DFT results

compound, space group, functional, "Λ_50 at 300 K (phonon BTE, r2SCAN) [nm]", r2SCAN BTE 4ph share of heat-carrying phonon scattering at T = 300 K [%]
Li2EuSiTe4, "I-42m, No. 121", r2SCAN meta-GGA, 11.6, 13.7